W2KN4 in Pmm2; r2SCAN meta-GGA; volume magnetization μ0M 0.00 T; abs(P(EF)) 0.00 %
Zn7Cr in Fm-3m; r2SCAN meta-GGA; volume magnetization μ0M 0.00 T; abs(P(EF)) 0.00 %
Fe5O6 in P-1; r2SCAN+U; volume magnetization μ0M 0.00 T; energy by which FM order is favored over the best competing order -93 meV per magnetic atom
double perovskite OsFeCa2O6; r2SCAN+U; volume magnetization μ0M 0.20 T; energy by which FM order is favored over the best competing order 9 meV per magnetic atom